DFT results

transition-state theory on optB88-vdW//r2SCAN+rVV10 predicts that MoO2Cl2 adsorbed on a full inhibitor layer of (3-aminopropyl)triethoxysilane (bound by APTES + H* → SiC7H18NO2* + C2H6O; 1.4 per nm²), less one molecule per cell, on amorphous SiO2 film surface with an areal OH density of 4.1/nm² (surface cell area 1.45 nm², p = 10 Pa) (remark: not checked against measurements; one patch of a glass that a learned potential made; the slab has a lower form; with estimated vibrations) has a lg θeq for molecular adsorption at 400 °C, with no reactions considered of -5.1. transition-state theory on HSE06-D3(BJ)//r2SCAN+rVV10 predicts that tetrakis(tert-butoxo)hafnium adsorbed on a full inhibitor layer of acetic acid (bound by AcOH + NH2* → C2H3O2* + NH3; 4.3 per nm²), less one molecule per cell, on a-Si3N4 slab terminated by NH2 (4.3 nm⁻²) and NH (4.3 nm⁻²) (surface cell area 1.16 nm², p = 10 Pa) (remark: not checked against measurements; crowded by its periodic images; one patch of a glass that a learned potential made; the slab has a lower form; with estimated vibrations) has a lg θeq for molecular adsorption at 250 °C, with no reactions considered of -9.4.